compound  symmetry  functional  remark  relative energy vs. C2 ordering [meV/atom]
Sc3InGa2N6 (scandium indium gallium nitride)  C2/c  r²SCAN  -  -5.775
Li2TaNbO6  C2/m  PW91  doubtful: it includes the strain energy of another functional's geometry  -0.723